When TiNbGe4 (311) (space group F222) (slab: large) is calculated with BEEF-vdW, on RPBE's structures, the H adsorption energy (BEEF-vdW) is 0.07 eV. When Ti4Al2C3 (0001) (space group P-3m1) (slab: large) is calculated with BEEF-vdW, on RPBE's structures, the H adsorption energy (BEEF-vdW) is 0.01 eV, the N adsorption energy (BEEF-vdW) is -1.52 eV and the ΔE_H* − ΔE_N* from BEEF-vdW is 1.53 eV.